Calculated properties

GGA-PBEsol predicts that Si diffusion along the Σ19 (116)[1-10] symmetric tilt grain boundary in bcc W (remark: the same calculation in r2SCAN missed its lab check; may depend on the cell's width) has a Si interstitial(cy) migration barrier along [331̄] of 4.58 eV.